Simulation summary

When a (101̄0)-oriented trigonal intermetallic HfPd₃Al₂ surface (P3̄m1) (thickness t = 11.5 Å) is calculated with SevenNet-0 (machine-learned potential), the surface energy is 1.4 J/m².